Crystal & Case & Functional & Remark & Segregation energy from a substitutional site in bulk NiSi (negative if bound) (most stable site) [eV] \\
\hline
P substituting for Ni at the (011) twin boundary in MnP-type NiSi & one solute atom per 0.66 nm² & RPBE & not checked against measurements & -0.35 \\